DFT results

DFT-r2SCAN gives Sr3Mg4 [I4/mmm] an orbital-resolved DOS at EF for Sr 4d (eV⁻¹ per Sr atom) of 0.92. DFT-r2SCAN gives anti-CdI2-type Ti2O [P-3m1] a mean Bader effective charge QB of Ti of 0.73 e and a mean Bader effective charge QB of O of -1.46 e. DFT-r2SCAN gives Zr4CoGa12 [Im-3m] a mean Bader atomic volume of zirconium of 15.1 Å3, a mean Bader atomic volume of cobalt of 13.8 Å3 and a mean Bader atomic volume of gallium of 17.2 Å3. r2SCAN+U predicts that ZnNi₄O₆ [Cmcm, #63] has a heat of formation of -1.14 eV atom⁻¹. r2SCAN+rVV10 predicts that LiHAt [C2/m] has a convex hull distance ΔE_hull of 27 meV atom⁻¹, a D_calc of 4.43 g/cm^3 and a DFT+SOC formation energy of -0.658 eV atom⁻¹. DFT-r2SCAN gives Ag7BiF12 [R-3] a plasma energy of 0.64 eV, a Fermi-surface rms average of vF of 0.65 ×10⁵ m/s, a resistivity–mean free path product (ρλ) of 85.7 ×10⁻¹⁶ Ω m², a lowest free-carrier plasma energy of 0.41 eV, a largest principal plasma frequency of 0.72 eV and a product of resistivity and electron mean free path along the most favourable axis of 68.0 ×10⁻¹⁶ Ω m². DFT-r2SCAN gives RuIr3Ga4 [I4/mmm] an avg. Im ε_inter for λ from 800 to 2500 nm of 15. DFT-r2SCAN gives Hg2GeSiP4 [I-4] a bulk modulus K of 80 GPa. DFT-r2SCAN gives gadolinium cuprate [Cmce, #64] an unsigned quadrupole coupling constant (QCC) of Cu of 15.5 MHz and a highest NQR transition frequency for Cu of 7.74 MHz. DFT-r2SCAN gives Mn₂Te₃ [P2₁/m, #11] a volume magnetization μ0M of 0.70 T and a spin polarization at the Fermi level of 97 %. DFT-r2SCAN predicts that TiTaCrRu [P4mm] has an abs(m_spin) on Ti (SOC) of 0.28 μ_B, an abs(m_spin) on Ta (SOC) of 0.18 μ_B, an abs(m_spin) on Cr (SOC) of 1.28 μ_B and a total spin magnetization with SOC of 0.78 μB per formula unit. r2SCAN+U+rVV10 gives Rb₂WCl₆ [C2/m, #12] a heat of formation of -1.69 eV atom⁻¹. Experimentally, Rb2WCl6 (Fm-3m) has a formation enthalpy of -1429 kJ/mol, or -1.646 eV/atom (single crystal, 298 K). DFT-r2SCAN gives Ti₅MnCo₄ [P4/mmm, #123] an average volume per atom of 13.2 Å³/atom. DFT-r2SCAN predicts that Fr3BiF6 [P21/c] has a heat of formation of -2.78 eV atom⁻¹. DFT-r2SCAN gives Sc₄MgRuGa₂ [R3̄m, #166] an Im ε_inter at ħω = 3 eV of 15 and an Im ε_inter at ħω = 5 eV of 8.4. DFT-r2SCAN predicts that PtCuAl [Fdd2, #43] has an EFG Vzz (Cu) of -3.81 ×10²¹ V/m², a Cu quadrupolar asymmetry parameter ηQ of 0.98, an unsigned quadrupole coupling constant (QCC) of Cu of 20.3 MHz, a highest NQR transition frequency for Cu of 11.7 MHz, an EFG Vzz (Al) of 1.28 ×10²¹ V/m² and an Al quadrupolar asymmetry parameter ηQ of 0.91. r2SCAN+rVV10 predicts that C₁₃H₁₄O₂ [P2₁, #4] has a mean Bader effective charge QB of C of 0.14 e, a mean Bader effective charge QB of H of 0.04 e and a mean Bader effective charge QB of O of -1.20 e. DFT-r2SCAN predicts that Sr2Ag3Sn [Pmc21] has a plasma energy of 2.72 eV, a Fermi-surface rms average of vF of 3.42 ×10⁵ m/s, a resistivity–mean free path product (ρλ) of 25.8 ×10⁻¹⁶ Ω m², a lowest free-carrier plasma energy of 2.03 eV, a largest principal plasma frequency of 3.22 eV and a product of resistivity and electron mean free path along the most favourable axis of 19.5 ×10⁻¹⁶ Ω m². DFT-r2SCAN gives Y₂NS [R3̄m, #166] an average volume per atom of 17.7 Å³/atom. r2SCAN+rVV10 gives GdYPBr₂ [P3m1, #156] a plasma energy of 2.71 eV, a Fermi-surface rms average of vF of 5.70 ×10⁵ m/s, a resistivity–mean free path product (ρλ) of 39.5 ×10⁻¹⁶ Ω m², a lowest free-carrier plasma energy of 0.48 eV, a largest principal plasma frequency of 3.30 eV and a product of resistivity and electron mean free path along the most favourable axis of 26.6 ×10⁻¹⁶ Ω m². DFT-r2SCAN predicts that Co₂MnGe [P4/mmm, #123] has an Im ε_inter at ħω = 0.5 eV of 30, an Im ε_inter at ħω = 0.75 eV of 30, an Im ε_inter at ħω = 1 eV of 26, an Im ε_inter at ħω = 1.25 eV of 21, an Im ε_inter at ħω = 1.5 eV of 19 and an Im ε_inter at ħω = 2 eV of 18. r2SCAN+U gives BaYCoMnO₅ [Cm, #8] a first-neighbor distance r(Co–O) of 1.96 Å, a first-neighbor distance r(Mn–O) of 1.98 Å, a first-neighbor distance r(Y–O) of 2.36 Å and a first-neighbor distance r(Ba–O) of 2.73 Å. DFT-r2SCAN gives Ta₃MnB₇ [Cmcm, #63] a DOS at the Fermi level (SOC included) of 0.28 per eV per atom and a cohesive energy Ec including the spin-orbit interaction of 6.92 eV atom⁻¹. r2SCAN+U gives V₂O₃F₃ [P1, #1] a V 3d orbital occupancy per atom of 2.8, a centroid of the occupied V 3d PDOS (E_VBM = 0) of -4.12 eV, an O 2p orbital occupancy per atom of 4.6, a centroid of the occupied O 2p PDOS (E_VBM = 0) of -3.50 eV, a F 2p orbital occupancy per atom of 5.6 and a centroid of the occupied F 2p PDOS (E_VBM = 0) of -4.51 eV. DFT-r2SCAN predicts that Y₃PtZn₃Ge₂ [P6̄2m, #189] has a real relative permittivity (n² − k²) at 633 nm of 9.2 and an imaginary permittivity ε″ at 633 nm of 19. DFT-r2SCAN gives RbHfF5 [Cmce] an unsigned quadrupole coupling constant (QCC) of Hf of 1807 MHz and a highest NQR transition frequency for Hf of 387 MHz. DFT-r2SCAN predicts that Fe3Al2Si [P63/mmc] has a 450 nm reflectance of 55 %, a 550 nm reflectance of 52 %, a 633 nm reflectance of 52 % and a 650 nm reflectance of 52 %. DFT-r2SCAN gives Mg₃InGa₈ [P3m1, #156] a heat of formation of 0.01 eV atom⁻¹. DFT-r2SCAN gives HfCo₄Ru [F4̄3m, #216] a heat of formation of -0.19 eV atom⁻¹. DFT-r2SCAN predicts that EuPdGa3 [Cmcm] has a modulus of elasticity in shear of 43.3 GPa, a modulus of elasticity of 111 GPa, a Poisson's coefficient ν of 0.28, a D_calc of 8.00 g/cm^3, a bulk modulus of 82.5 GPa and a universal anisotropy of 0.27. DFT-r2SCAN predicts that ordered Ta₂.₅Nb₀.₅Sn [P4̄m2, #115] has a 450 nm reflectance of 51 %, a 550 nm reflectance of 55 %, a 633 nm reflectance of 56 % and a 650 nm reflectance of 56 %. DFT-r2SCAN gives ZrTiCN [R3m] a mean Bader atomic volume of zirconium of 10.9 Å3, a mean Bader atomic volume of titanium of 8.2 Å3, a mean Bader atomic volume of carbon of 13.3 Å3 and a mean Bader atomic volume of nitrogen of 12.4 Å3.